Calculated properties

## the gas-phase reaction Si5H12 → Si(SiH3)3 + SiH3
a collision-limit estimate on r²SCAN-D4//PBE0-D3(BJ) results
remark: not checked against measurements
upper limit of log10 k∞ (k∞ in s⁻¹) at 200 °C: -12.1
upper limit of log10 k∞ (k∞ in s⁻¹) at 300 °C: -6.6
upper limit of log10 k∞ (k∞ in s⁻¹) at 400 °C: -2.8

## gas-phase reaction Sc(SiH3)Cl2 → ScCl2 + SiH3
a collision-limit estimate on PBE0-D3(BJ) results
remark: not checked against measurements
upper limit of log10 k∞ (k∞ in s⁻¹) at 200 °C: -7.6
upper limit of log10 k∞ (k∞ in s⁻¹) at 300 °C: -3.3
upper limit of log10 k∞ (k∞ in s⁻¹) at 400 °C: -0.3

## gas-phase reaction SiMe3(NHEt) → SiMe3 + NHEt
a collision-limit estimate on r²SCAN-D4//PBE0-D3(BJ) results
remark: not checked against measurements
upper limit of log10 k∞ (k∞ in s⁻¹) at 200 °C: -24.0
upper limit of log10 k∞ (k∞ in s⁻¹) at 300 °C: -16.4
upper limit of log10 k∞ (k∞ in s⁻¹) at 400 °C: -11.2

## gas-phase reaction ZrCp2(NH2)2 → ZrCp2(NH2) + NH2
a collision-limit estimate on ωB97M-V//PBE0-D3(BJ) results
remark: not checked against measurements
upper limit of log10 k∞ (k∞ in s⁻¹) at 200 °C: -18.9
upper limit of log10 k∞ (k∞ in s⁻¹) at 300 °C: -12.5
upper limit of log10 k∞ (k∞ in s⁻¹) at 400 °C: -8.0